DFT results

Task: estimate the GGA-PBEsol result for BeCdSi2As4 (I-4).
Answer: mean electron effective mass 0.24 electron masses

Task: estimate the r²SCAN result for AlAsInSb (#17).
Answer: formation energy -0.34 eV per atom

Task: estimate the PET-MAD-S 1.6 (machine-learned potential) result for AgCuZn2 (P63/mmc).
Answer: shear modulus (Hill average) 14.54 GPa, Young's modulus (Hill average) 41.34 GPa, elastic constant C11 113.2 GPa, elastic constant C12 103.5 GPa, elastic constant C13 52.56 GPa and elastic constant C33 153.1 GPa

Q: What does HSE06 give for AsCa2NSr (#123) (at the lattice parameters of SrCa2NSb)?
A: The theoretical band gap is 1.00 eV.

Q: What does PBEsol+U give for BPtRh2Y (#123)?
A: The volume is 14.6 Å³ per atom.

Q: What does AM05 give for BiGaInN (#156) (remark: without LO-TO splitting)?
A: The highest zone-center phonon frequency is 515 cm⁻¹.

Q: What does mBEEF give for AuInTe2 (#121)?
A: The theoretical band gap is 1.35 eV.

Task: estimate the r²SCAN result for ScAl4As5 (I-4) (remark: without LO-TO splitting).
Answer: highest zone-center phonon frequency 344 cm⁻¹

Task: estimate the GGA-PBEsol result for B5GaP6 (#157).
Answer: bulk modulus 150 GPa

Task: estimate the HSE06 result for Co2FeNPt (#123).
Answer: bulk modulus 178 GPa

Task: estimate the r2SCAN+SOC result for Ta5Nb3Au2 (Amm2) (remark: doubtful: it includes the strain energy of another functional's geometry).
Answer: formation energy -0.08 eV per atom

Q: What does MACE-MPA-0 (machine-learned potential) give for SrCaSnO4 (Pmc21)?
A: The bulk modulus is 109 GPa.

Task: estimate the PET-OMAD-S (machine-learned potential) result for CdHgSTe (#8).
Answer: bulk modulus 48 GPa

Q: What does GGA-PBEsol give for Ga2LiRbS4 (#82) (ε_biax = +3% in the (100) plane, all other strains zero)?
A: The theoretical band gap is 2.27 eV.

Task: estimate the AM05 result for TaW3Si8 (Pmmm).
Answer: volume 13.6 Å³ per atom

Q: What does GGA-PBEsol give for AgCuF6 (P312)?
A: The elastic constant C44 is 49.25 GPa, the largest spin moment on one atom is 0.620 μB, the Poisson's ratio (Hill average) is 0.296, the longitudinal speed of sound in a polycrystal is 4.766 km/s, the transverse speed of sound in a polycrystal is 2.567 km/s and the elastic Debye temperature is 372.5 K.

Q: What does r²SCAN give for Pb5S4Se (I4/mmm)?
A: The formation energy is -0.68 eV per atom.

Task: estimate the HSE06 result for Te4Ti (#124).
Answer: density of states within about 0.2 eV of the Fermi level 0.135 states/eV per atom

Task: estimate the r2SCAN+SOC result for InLuMg2Y2 (#164).
Answer: volume 26.3 Å³ per atom

Q: What does LDA (VWN) give for AlMn2Mo (#225)?
A: The density of states within about 0.2 eV of the Fermi level is 1.375 states/eV per atom, the mean Fermi velocity is 1.777 10⁵ m/s and the largest spin moment on one atom is 0.000 μB.

Task: estimate the r²SCAN result for CsLiGeF6 (P312).
Answer: mean electron effective mass 0.62 electron masses

Q: What does HSE06 give for Li2Nb2Se3S (P3m1) (+1.5% uniaxial strain along [11-20])?
A: The lowest optical phonon at the zone centre (negative if imaginary) is 47.26 cm⁻¹.

Q: What does MS2 give for Al5As5GaP (#156)?
A: The volume is 22.5 Å³ per atom.

Q: What does r²SCAN give for Fe2Mn2Ni (#107) (+1% [001] uniaxial strain, lateral dimensions fixed)?
A: The lowest optical phonon at the zone centre (negative if imaginary) is 103.3 cm⁻¹.